Computed values

Mo2WNbS8 [P3m1], neutral vacancy on the S sublattice (site 5 of 8), 36-atom cell, from the pure elements by PET-MAD-S 1.6 (machine-learned potential) (remark: doubtful: it includes the strain energy of another functional's geometry) => formation energy E_f 2.83 eV
ordered W0.5Mo0.5InAs(010) surface [C2/m], 8.3 Å film by DFT (PBEsol) => specific surface energy 1.12 J/m^2
Ti8C3N [C222] by DFT (PBE) (remark: doubtful: it includes the strain energy of another functional's geometry) => mixing energy relative to Ti2N and Ti2C in the I41/amd structure -6.015 meV atom⁻¹
CaGa2Sb2 [R-3m], (11-20) surface, 6.5 Å film by DFT (PBE) => theoretical electronic band gap 0.00 eV
ordered ZrSe1.5S0.5 [Cm], 2D sheet, 1 layer by DFT-LDA => cleaving energy 0.25 J/m^2
ordered W0.5Mo0.5Te2 [C2/m], 2D sheet, 3 layers by HSE06@PBE => theoretical direct gap E_g,dir 1.347 eV
ordered Ta0.5Nb0.5As0.25P0.75 [Cm], neutral vacancy on the Ta sublattice (next to 6 P), 24-atom cell, from the pure elements by PET-OMat-S (machine-learned potential) => formation energy E_f 3.45 eV
ordered In0.2Al0.8P(11-20) surface [R3m], 7.8 Å film by DFT (PBEsol) => nearest-neighbor distance averaged over all atoms 2.355 Å, distance between the top and bottom atomic planes of the slab 6.821 Å, shortest interatomic distance 2.322 Å
ReTa [Cmmm], neutral vacancy on the Re sublattice, 32-atom cell, Re-rich by r2SCAN meta-GGA => formation energy E_f 3.39 eV
MnP-type NiSi [Pnma], (001) surface, 11.1 Å film by DFT (PBEsol) => workfunction 4.50 eV [measured: NiSi (Pnma): work function = 4.84 eV]
Cu3Fe [P4/mmm] by SevenNet-l3i5 (machine-learned potential) => Voigt–Reuss–Hill shear modulus 46.85 GPa, polycrystalline Young's modulus (Hill) 129.7 GPa, stiffness matrix element C11 291.2 GPa, stiffness matrix element C12 113.9 GPa, stiffness matrix element C13 153.6 GPa, stiffness matrix element C33 247.3 GPa
GaBNP [P-6m2] by HSE06@PBE => theoretical largest gap near E_F 0.636 eV, theoretical HOMO-LUMO energy gap ΔE_HL 0.636 eV
AgCu3Cl4 [P-43m] by GFN1-xTB (tight binding) => transverse sound velocity v_t of the polycrystalline aggregate 1.569 km s⁻¹, θ_D from elastic constants 188.4 K
hafnium silicate(010) surface [Cmmm], 12.9 Å film by BLYP (remark: doubtful: it includes the strain energy of another functional's geometry) => specific surface energy 0.95 J/m^2
MgSnN2 [R3m], (11-20) surface, 8.4 Å film by DFT-LDA => ionization energy 5.23 eV
scheelite-type PbWO4 [I41/a], (001) surface, 6.0 Å film by MS2 => ionization energy 6.16 eV